compound	space group	functional	optical dielectric constant	refractive index	double refraction	below-bandgap Fresnel reflectance	electronic polarizability αe [Å³ per formula unit]
Ba3WO6	P21/c	DFT-HSE06	3.96	1.99	0.021	0.110	20.1